DFT results

Formula, Space group, Case, Method, Remark, Substitutional energy [eV]
RhNiP, P31m, "As atom occupying a P lattice site (As_P) (3-fold site), on 1 of 9 sublattice sites", r2SCAN meta-GGA, -, 0.67
CsKIn2Pb2, P4mm, "Ca substituting for K, 1 in 4", DFT (PBEsol), doubtful, -0.35